Task: estimate the HSE06+BSE result for cadmium hafnate (space group Cmcm, no. 63) (on the lattice of CaHfO3).
Answer: refractive index at 589 nm with excitons 2.215

Task: estimate the HSE06+BSE result for GaAl$_{2}$N$_{2}$As (space group P2$_{1}$, no. 4).
Answer: refractive index at 589 nm with excitons 2.916

Task: estimate the HSE06+BSE result for yttrium oxyselenide (space group P-3m1, no. 164) (+1.2% biaxial strain in the (0001) plane).
Answer: refractive index at 589 nm with excitons 2.351

Q: What does G0W0+BSE give for BaMgSe2 (space group Cmcm)?
A: The refractive index at 589 nm with excitons is 2.424.

Q: What does G0W0+BSE give for magnesium metasilicate post-perovskite?
A: The refractive index at 589 nm with excitons is 1.767.
In the lab, MgSiO3 (clinoenstatite) shows a refractive index of 1.654 (at 589 nm, single listed index).

Task: estimate the HSE06+BSE result for Cd$_{2}$Zr$_{3}$O$_{8}$ (space group C2/m, no. 12).
Answer: refractive index at 589 nm with excitons 2.178

Task: estimate the G0W0+BSE result for Sc$_{2}$InAl$_{2}$GaN$_{6}$ (space group Pm, no. 6).
Answer: refractive index at 589 nm with excitons 2.698

Q: What does HSE06+BSE give for Ruddlesden-Popper barium orthostannate (space group I4/mmm, no. 139) (+1% uniaxial strain along [110])?
A: The refractive index at 589 nm with excitons is 2.139.

Q: What does HSE06+BSE give for InAl5P6 (space group R3) (on the lattice of InGa5P6)?
A: The refractive index at 589 nm with excitons is 3.153.

Task: estimate the HSE06+BSE result for RbBeCl3 (space group Cmc21).
Answer: refractive index at 589 nm with excitons 1.754

Task: estimate the HSE06+BSE result for NaLuO$_{2}$ (space group R3m, no. 160).
Answer: refractive index at 589 nm with excitons 1.986

Task: estimate the HSE06+BSE result for HfZrN$_{2}$O (space group I4mm, no. 107) (at 12 GPa).
Answer: refractive index at 589 nm with excitons 2.484

Q: What does HSE06+BSE give for YGaO$_{3}$ (space group R3c, no. 161)?
A: The refractive index at 589 nm with excitons is 2.138.

Q: What does HSE06+BSE give for LiMgGaO3 (space group Imm2)?
A: The refractive index at 589 nm with excitons is 1.957.

Task: estimate the HSE06+BSE result for BaGaAlSe$_{4}$ (space group P4/nbm, no. 125) (+1.5% biaxial strain in the (001) plane, other dimensions held).
Answer: refractive index at 589 nm with excitons 2.581

Q: What does HSE06+BSE give for ZnGaPS (space group R3m)?
A: The refractive index at 589 nm with excitons is 3.059.